N12 predicts that a neutral V_Co center in TiWCoPt (space group Pmmm, orthorhombic) (32-atom simulation cell, with respect to the elemental phases) (remark: doubtful: it includes the strain energy of another functional's geometry) has a formation enthalpy of 2.72 eV. vdW-DF2 predicts that a neutral Ga_Al center (next to 2 Al and 10 Ga) in Ga7Al3 (space group P-1, triclinic) (supercell of 30 atoms, under gallium-rich conditions) (remark: doubtful: it includes the strain energy of another functional's geometry) has a formation enthalpy of 0.97 eV. WC predicts that a neutral Pt_Br center in Cs2PtCl2Br2 (space group Pmm2, orthorhombic) (28-atom simulation cell, with respect to the elemental phases) (remark: doubtful: it includes the strain energy of another functional's geometry) has a formation enthalpy of 5.63 eV. r²SCAN gives a neutral N_i center in Au2AgTe4 (space group C2/c, monoclinic) (28-atom simulation cell, with respect to the elemental phases) a formation enthalpy of 2.26 eV. r²SCAN predicts that a neutral C interstitial in PdNi3In6 (space group P3m1) (30-atom cell, from the pure elements) (remark: doubtful) has a formation enthalpy of 3.53 eV. r²SCAN gives a neutral Sb_P center in Al5PAs2Sb2 (space group R3m, rhombohedral) (70-atom simulation cell, with respect to the elemental phases) a formation enthalpy of 0.69 eV. r²SCAN predicts that a neutral O interstitial in ScCoBN (space group P4/nmm) (32-atom cell, from the pure elements) (remark: doubtful: it includes the strain energy of another functional's geometry) has a formation enthalpy of 1.41 eV. GGA-PBEsol gives a neutral V_Cd center (site 2 of 3) in Cd5STe4 (space group I-4m2, tetragonal) (30-atom simulation cell, with respect to the elemental phases) a formation enthalpy of 2.57 eV. GGA-PBEsol gives a neutral Zn_Au center in RbAuZnS2 (space group Cmme, orthorhombic) (30-atom simulation cell, with respect to the elemental phases) a formation enthalpy of 0.96 eV. MACE-MPA-0 (machine-learned potential) predicts that a neutral Sc vacancy (next to 3 Ag, 1 Cu, 4 Pt and 6 Sc) in Sc4Pt2AgCu (space group R-3m) (32-atom cell, from the pure elements) has a formation enthalpy of 1.69 eV. GGA-PBEsol gives a neutral In vacancy in Pt3In (space group P63/mmc) (24-atom cell, In-rich) a formation enthalpy of 3.28 eV. GGA-PBEsol gives a neutral O vacancy (6-fold site) in Cd6SnO8 (space group Fm-3m) (30-atom cell, from the pure elements) a formation enthalpy of 2.92 eV. LDA predicts that a neutral V_Hg center in Be2CdHgTe4 (space group I-4, tetragonal) (40-atom simulation cell, with respect to the elemental phases) (remark: doubtful: it includes the strain energy of another functional's geometry) has a formation enthalpy of 2.39 eV. LDA predicts that a neutral Ge_Si center in Ge4Si (space group I41/amd, tetragonal) (supercell of 50 atoms, under silicon-rich conditions) (remark: doubtful: it includes the strain energy of another functional's geometry) has a formation enthalpy of -0.09 eV. r²SCAN+D3(BJ)-ATM predicts that a neutral V_Zn center (site 5 of 5) in Hg3Zn5S7Se (space group P3m1, trigonal) (48-atom simulation cell, with respect to the elemental phases) (remark: doubtful: it includes the strain energy of another functional's geometry) has a formation enthalpy of 4.12 eV. PET-OMAD-S (machine-learned potential) predicts that a neutral Sb_i center in In4PSb3 (space group R3m, rhombohedral) (32-atom simulation cell, with respect to the elemental phases) (remark: doubtful: a label or description may not fit the structure that was computed) has a formation enthalpy of 1.70 eV.